Calculated properties

Compound	Space group	Case	Theory	Remark	Result
Cl1 Zr1	#166	atomically thin sheet, 3 layers thick	LDA	doubtful	density of states within about 0.2 eV of the Fermi energy 0.252 states/eV per atom
Co	-	(111)-oriented film, roughly 8 angstroms thick	PBE+rVV10L	-	density of states within about 0.2 eV of the Fermi energy 0.821 states/eV per atom; spin polarisation in the vicinity of the Fermi level -63.79 %; maximum local spin moment 1.729 μ_B
Fe3Ga	-	(111) film, about 8 Å thick, with Ni for the outermost Fe	PBE	-	density of states within about 0.2 eV of the Fermi energy 0.743 states/eV per atom; spin polarisation in the vicinity of the Fermi level -53.96 %; maximum local spin moment 2.473 μ_B
ZrSi2-type HfSi$_2$	-	(0 0 1) face, 9.1 Å slab	PBEsol	-	density of states within about 0.2 eV of the Fermi energy 0.339 states/eV per atom
Nb1 Se1 Te1	#186	atomically thin sheet, 1L	PBE+D3(BJ)	-	density of states within about 0.2 eV of the Fermi energy 1.028 states/eV per atom
Ir1 O4 Ti1	#65	(0 1 0) face, 13.0 Å slab	LDA	-	density of states within about 0.2 eV of the Fermi energy 0.487 states/eV per atom
tetragonal rutile VO$_2$	-	(0 0 1) face, 7.1 Å slab	PBE	-	density of states within about 0.2 eV of the Fermi energy 0.453 states/eV per atom; spin polarisation in the vicinity of the Fermi level 95.09 %; maximum local spin moment 0.740 μ_B
TiGaSb	Fdd2	-	rev-vdW-DF2	-	density of states within about 0.2 eV of the Fermi energy 0.399 states/eV per atom
Ge1 Si1 W1	#107	(1 0 0) face, 6.5 Å slab	PBEsol	-	density of states within about 0.2 eV of the Fermi energy 0.731 states/eV per atom
Mo2 Nb2 W1	#166	(10-11) face, 11.3 Å slab	r²SCAN+rVV10	-	density of states within about 0.2 eV of the Fermi energy 0.702 states/eV per atom
C1 N1 Nb1 Ta1	#160	(11-20) face, 6.3 Å slab	PBE	-	density of states within about 0.2 eV of the Fermi energy 0.552 states/eV per atom
GeSi3C3Sn	P3m1	(11-20) surface, 5.0 Å film	LDA	doubtful	density of states within about 0.2 eV of the Fermi energy 0.284 states/eV per atom
Ge3 La1 Rh1	#107	(1 0 0) face, 6.6 Å slab	LDA+SOC	-	density of states within about 0.2 eV of the Fermi energy 0.387 states/eV per atom
tetragonal LaC2	I4/mmm	(001) surface, 16.3 Å film	LDA	-	density of states within about 0.2 eV of the Fermi energy 0.349 states/eV per atom
β-NiAl	-	(1 1 0) face, 6.1 Å slab	PBEsol	-	density of states within about 0.2 eV of the Fermi energy 0.550 states/eV per atom
Li1 Na1 O4 Ti2	#12	-	LDA	-	density of states within about 0.2 eV of the Fermi energy 0.441 states/eV per atom
B6 La1	#221	-	r2SCAN	-	density of states within about 0.2 eV of the Fermi energy 0.121 states/eV per atom
B2 ScRu	Pm-3m	(110) surface, 4.5 Å film	LDA	-	density of states within about 0.2 eV of the Fermi energy 1.647 states/eV per atom
Ag1 Ca1	#63	(1 0 0) face, 6.2 Å slab	PBE	-	density of states within about 0.2 eV of the Fermi energy 0.682 states/eV per atom
hexagonal close-packed Y	-	(10-10) face, 9.3 Å slab	rVV10	-	density of states within about 0.2 eV of the Fermi energy 2.073 states/eV per atom
Ti2Cd	I4/mmm	(110) surface, 4.1 Å film	PBE	-	density of states within about 0.2 eV of the Fermi energy 1.677 states/eV per atom
B2 Nb3	#127	-	LDA	-	density of states within about 0.2 eV of the Fermi energy 0.273 states/eV per atom
PtGe2	Pnnm	(001) surface, 5.8 Å film	r2SCAN	doubtful	density of states within about 0.2 eV of the Fermi energy 0.440 states/eV per atom
In1 Ni1 Th1	#189	-	PBEsol	-	density of states within about 0.2 eV of the Fermi energy 0.558 states/eV per atom
Al2 Cu1 Ru1	#123	(1 1 0) face, 4.3 Å slab	LDA	-	density of states within about 0.2 eV of the Fermi energy 0.592 states/eV per atom
Al3 Cu1	#12	(0 1 0) face, 5.6 Å slab	PBE	doubtful: the k-mesh, or the interpolation on it, may be too coarse	density of states within about 0.2 eV of the Fermi energy 0.399 states/eV per atom
Pt1 W1	#123	-	r2SCAN	-	density of states within about 0.2 eV of the Fermi energy 0.672 states/eV per atom; Fermi velocity averaged over the Fermi surface 4.848 10⁵ m/s
Ga2 La1	#74	-	optB86b-vdW	-	density of states within about 0.2 eV of the Fermi energy 0.624 states/eV per atom
Ni2 Si2 Y1	#139	-	PBE	-	density of states within about 0.2 eV of the Fermi energy 0.629 states/eV per atom
kotulskite (PdTe)	-	(11-20) face, 8.4 Å slab	LDA	-	density of states within about 0.2 eV of the Fermi energy 0.541 states/eV per atom
Mo1 Re1 Se4	#8	atomically thin sheet, 1L	LDA	-	density of states within about 0.2 eV of the Fermi energy 0.413 states/eV per atom
PtNiSi2	Pmc21	(010) surface, 5.9 Å film	LDA	-	density of states within about 0.2 eV of the Fermi energy 0.614 states/eV per atom